DFT results

| crystal | symmetry | case | theory | phonon frequency below which 50% of the heat is carried [cm⁻¹] | phonon frequency below which 90% of the heat is carried [cm⁻¹] |
|---|---|---|---|---|---|
| Ca3 P2 | Ia-3 | at 600 K | r2SCAN+rVV10 | 47 | 133 |
| Bi6TeO12 | R-3 | at 600 K | r2SCAN+rVV10 | 39 | 144 |
| LiFe5O8 | P4332 | at 600 K | r2SCAN+U | 52 | 105 |
| B6 Co21 Sn2 | Fm-3m | at 600 K | DFT (r2SCAN) | 69 | 166 |
| B6 Co20 Mn3 | Fm-3m | at 300 K | DFT (r2SCAN) | 74 | 166 |
| Co1 O6 Sr2 U1 | P2_1/c | at 600 K | r2SCAN+U | 54 | 481 |
| Ba1 Mg5 Si3 | Cmcm | at 600 K | DFT (r2SCAN) | 58 | 232 |
| Al3 Ga1 O6 | R-3 | at 300 K | DFT (r2SCAN) | 113 | 299 |
| Be1 S2 Zn1 | Pmn2_1 | at 300 K | DFT (r2SCAN) | 55 | 155 |
| K2 O4 Zn3 | C2/c | at 300 K | DFT (r2SCAN) | 53 | 170 |
| Ba3HfV2O9 | C2 | at 300 K | r2SCAN+U | 63 | 205 |
| O2 Sn1 Zn1 | C2/m | at 300 K | DFT (r2SCAN) | 54 | 150 |
| ilmenite-type KSbO3 | - | at 600 K | DFT (r2SCAN) | 66 | 246 |
| In1 Li1 O8 W2 | C2/c | at 600 K | DFT (r2SCAN) | 57 | 614 |
| Ag2 Ba1 P2 Sr1 | P-3m1 | at 600 K | r2SCAN+rVV10 | 55 | 112 |
| As4 Be1 Cd1 Si2 | I-4 | at 300 K | DFT (r2SCAN) | 41 | 120 |
| Fe2 O12 Se4 Sr1 | P2/m | at 600 K | r2SCAN+U | 48 | 202 |
| MnPtPaO6 | C2/c | at 300 K | DFT (r2SCAN) | 59 | 256 |
| S3 Se1 Zn4 | R3m | at 300 K | DFT (r2SCAN) | 43 | 96 |
| Ca2CdTeO6 | P21/c | at 300 K | DFT (r2SCAN) | 58 | 232 |
| Han purple (BaCuSi2O6) | I4_1/acd | at 600 K | DFT (r2SCAN) | 138 | 443 |
| Cd2Ru(CN)6 | P-31m | at 300 K | DFT (r2SCAN) | 38 | 115 |
| As1 Ba1 Mg1 Sb1 Sr1 | Cmc2_1 | at 600 K | r2SCAN+rVV10 | 38 | 93 |
| Si1 Te2 | P2_1/c | at 300 K | r2SCAN+rVV10 | 28 | 108 |